Simulation summary

According to r2SCAN meta-GGA, tetragonal LaYV2O8 (No. 119) has a rms displacement along one axis at 0 K (La) of 0.032 Å, a rms displacement along one axis at 0 K (Y) of 0.037 Å, a rms displacement along one axis at 0 K (V) of 0.038 Å and a rms displacement along one axis at 0 K (O) of 0.062 Å.
According to r2SCAN+rVV10, tetragonal Cs2YbCl4 (No. 139) has a rms displacement along one axis at 0 K (Cs) of 0.053 Å, a rms displacement along one axis at 0 K (Yb) of 0.038 Å and a rms displacement along one axis at 0 K (Cl) of 0.071 Å.